Within SCAN, Sc4Al3N7 (space group R3m) (remark: doubtful: it includes the strain energy of another functional's geometry) is found to have a total energy with respect to the R-3m configuration with 29% unlike-atom pairs of 0.262 meV per atom.